First-principles data

We ran r2SCANh on KNa₁₁Rh₆F₃₆ [P3] and found that its theoretical band gap is 1.7 eV.

We ran r2SCAN on the (001) surface plane of CoZnGa [P4/nmm] and found that its surface energy per unit area is 0.8 J m⁻².

When Fe₂Co₃Al [P3̄m1] is calculated with r2SCAN, the largest atom-resolved magnetic moment is 3.00 μB, the Js is 1.70 T, the magnitude of the spin polarization at the Fermi level is 100 % and the ferromagnetic stabilization energy relative to the lowest competing magnetic order is 141.9 meV per magnetic atom.

When diniobium pentoxide [Pmmn] is calculated with r2SCAN, the density ρ is 4.49 g/cm³, the energy relative to competing phases is 9 meV per atom and the cohesive energy (E_coh) is 6.75 eV per atom. In experiments on Nb2O5 (phase not stated), the density is 4.55 g/cm³ and the cohesive energy is 6.85 eV per atom (atomization enthalpy at 298 K, from measured heats, thermochemical cycle).

When Ge₂TeSe [R3m] is calculated with r2SCAN, the density ρ is 5.31 g/cm³, the energy relative to competing phases is 18 meV per atom and the cohesive energy (E_coh) is 3.27 eV per atom.

When MgZnP₂Se₆ [P2₁] is calculated with HSE06, the theoretical lowest direct bandgap is 2.74 eV.

We ran r2SCAN+U on Al₂VO₄ [Pmma] and found that its density ρ is 4.07 g/cm³ and its energy relative to competing phases is 13 meV per atom.

We ran the study of adsorption in HSE06 (starting from r2SCAN's structures) on the (001) surface plane of Ta₃Ru₁₂Ga₁₀Ge [Amm2] and found that its H adsorption energy (HSE06) is -0.57 eV.

When the (0001) surface plane of Eu₆TeO₁₂ [R3̄] is calculated with r2SCAN, the IP is 5.4 eV.

We ran HSE06 on RbSr3Cu11CoO16 [Cm] (remark: the magnetic order is undecided) and found that its largest atom-resolved magnetic moment is 1.69 μB and its Js is 0.03 T.

When ZnSi₃C₂N₂ [P4̄m2] is calculated with r2SCAN, the elastic shear modulus is 157 GPa and the Young modulus is 381 GPa.

When ZrGaGe [Cmcm] is calculated with r2SCAN, the E_f is -0.6 eV per atom.

We ran r2SCAN on CoPt [P4/nmm] and found that its density ρ is 15.98 g/cm³, its cohesive energy (E_coh) is 5.27 eV per atom and its N(EF) is 0.835 per eV per atom. Experiment gives CoPt (P4/mmm) a density of 15.5 g/cm³ (permanent magnet grade).

We ran r2SCAN on ZnTaAsO₆ [P312] and found that its E_f is -2.0 eV per atom.

We ran r2SCAN on the (201) surface plane of HfSn₂O₆ [Pmma] and found that its surface energy per unit area is 1.4 J m⁻².

We ran r2SCAN on Hf₂V₃N₅ [C2/m] and found that its largest atom-resolved magnetic moment is 1.77 μB and its Js is 0.00 T.

We ran r2SCAN on NaTi₂W₄Bi₂ [I4/mmm] and found that its compression modulus is 92 GPa.

When the (213̄0) surface plane of Tc₃Ge [P6₃/mmc] is calculated with r2SCAN, the surface energy per unit area is 1.8 J m⁻².

We ran HSE06 on orthorhombic perovskite yttrium orthoscandate and found that its theoretical band gap is 6.3 eV. Experiment gives YScO3 (amorphous) a band gap of 6.0 eV (film).

We ran r2SCAN on BaRh4Ir4Ga6Bi2 [P4/mmm] and found that its average surface energy γ_avg of the Wulff particle is 0.59 J m⁻², its Wulff area fraction of the main facet family is 66 %, its equilibrium morphology flatness is 4.21, its Wulff shape elongation is 1, its sphericity of the Wulff shape is 0.66 and its energy of formation of a 5 nm nanocrystal is -0.419 eV per atom.

When La₇Hf [Fm3̄m] is calculated with LDA, the net magnetic moment μ is 0.0 μB/atom.

When Sr₃Pr₄O₉ [C2/m] is calculated with HSE06 (remark: 4f levels left out), the theoretical band gap is 4.1 eV.

We ran r2SCAN on KBaSnNbO6 [F-43m] and found that its mean atomic volume is 13 A^3/atom.

When the (011̄8) surface plane of Ti₃Mo₂Ru₂ [R3̄m] is calculated with r2SCAN, the work function φ is 3.6 eV.

We ran r2SCAN+D4 on HfMo6S14Br6Cl6 [R-3m] and found that its density ρ is 3.67 g/cm³ and its energy relative to competing phases is 24 meV per atom.

We ran r2SCAN on KAu3Te4 [Pm-3n] and found that its theoretical band gap is 0.0 eV.

We ran r2SCAN on MgAl2SiN4 [Pmn21] and found that its E_f is -1.5 eV per atom.

When Zr₃Co₃₄Ga₃₃ [P4/m] is calculated with r2SCAN, the largest atom-resolved magnetic moment is 0.95 μB, the Js is 0.00 T, the magnitude of the spin polarization at the Fermi level is 0.00 % and the ferromagnetic stabilization energy relative to the lowest competing magnetic order is -24 meV per magnetic atom.

We ran r2SCAN on Li₂PtSi [F4̄3m] and found that its density ρ is 7.78 g/cm³, its energy relative to competing phases is 15 meV per atom, its cohesive energy (E_coh) is 4.08 eV per atom and its N(EF) is 0.32 per eV per atom.

We ran a search for surface states (r2SCAN) on calcite-type InBO3 [R-3c] (face: (1 0 4), atoms: as cut) and found that its theoretical energy range of the band gap covered by surface states is 1.02 eV, its theoretical band gap narrowing due to occupied surface states is 0.46 eV and its theoretical intrusion of empty surface bands into the bulk gap is 0.55 eV.

When Ba₂Ge₃SiO₁₀ [Pc] is calculated with HSE06 with spin-orbit coupling where it matters, at 300 K, the density of states effective mass for electrons mde with the HSE06 hybrid functional is 0.53 m_e.

We ran r2SCAN+U on Li2Al2VO5 [C2/m] and found that its E_f is -2.8 eV per atom.